Calculations on Au3VTe4 (P-43m) with r2SCAN (remark: doubtful) yield a CBM effective mass of 1.45 m0.
With r2SCAN, we obtain for AcAg2BSe3S (P1) a CBM effective mass of 0.51 m0.
With r2SCAN, we obtain for ordered Mg0.8Zn0.2Se (R3m) a CBM effective mass of 0.20 m0.
Calculations on TaRuAs (F-43m) with r2SCAN (remark: doubtful) yield a CBM effective mass of 0.25 m0.
With HSE06, we obtain for Cu2ZnCl4 (I-42m) a CBM effective mass of 0.37 m0.
Calculations on Sc6GaN7 (R-3) with EV93 yield a CBM effective mass of 0.31 m0.
Calculations on MgSn3O4 (Amm2) with HLE17 yield a CBM effective mass of 0.39 m0.
Calculations on MgGeN2 (R3m) with PBEsol (remark: doubtful: the gap is so narrow that the bands may be inverted) yield a CBM effective mass of 0.10 m0.